First-principles data

CuNi8 (I4/mmm) / r2SCAN / magnetic moment per atom 0.6 μ_B/atom
Zn2TeS (Cm) / r2SCAN / bulk modulus 61 GPa
Ni11O12 (P-3m1) / r2SCAN+U / V/N 9 Å3/atom
Be4MgTeSe4 (I-4) / r2SCAN / electronic part of the relative permittivity at the r²SCAN level 5.60